Calculated properties

compound	system	theory	remark	vacuum potential energy step change from the unmodified surface, relative to the deep-slab potential [eV]
β-Si3N4(10-10) with 4.5 NH2 and 4.5 NH per nm², after replacing 3.0 NH2 per nm² by F	1.32 nm² cell	rev-vdW-DF2//r2SCAN+rVV10	-	0.93
4H-SiC(0001), with one H on each top Si atom, after adsorbing 3.1 HCl per nm²	0.98 nm² cell	r2SCAN+rVV10	a rebuilt layer, which a real surface needn't reach; on the hexagonally stacked one of this polytype's two terraces; this method missed its lab check on level shifts	0.08
Ge(111):H (one H per top Ge atom) after 4.8 nm⁻² of the H is displaced by F	1.25 nm² cell	rev-vdW-DF2//r2SCAN+rVV10	r2SCAN+rVV10 missed its lab check on level shifts	1.78
GaN(0001) after 1.0 HF per nm² adsorb on a surface having three Ga–OH and one Ga–H₂O per four top-layer Ga atoms	1.05 nm² cell	HSE06//r2SCAN+rVV10	a rebuilt layer, which a real surface needn't reach; the polar slab has an unscreened field; the starting surface has a lower form	0.55